DFT results

Task: estimate the PW6B95-D3(BJ)//ωB97X-D3(BJ) result for an intermediate of the gas-phase oxidative addition Ru(Me-amd)2(CO) + CH4 → RuH(Me-amd)2(CH3)(CO) (singlet, with both the old and the new bonds; Me-amd: N,N'-dimethylacetamidinate) (remark: not checked against measurements).
Answer: ΔH(298 K) relative to separated reactants -5.0 kJ/mol

Q: What does PBEsol give for the band of the O-C stretch of CH3 bonded to O (2 modes per cell) at the reacting site after the step N-H* + Si(nPr)(OMe)3 → N-Si(nPr)(OMe)2* + MeOH on β-Si3N4(0001) with 6.0 NH2 and 6.0 NH per nm² (1.5 nm² cell) (remark: not checked against measurements; the product may have lower forms; rough, from few k-points)?
A: The infrared intensity per cell, sum of the two in-plane polarizations is 330 km/mol.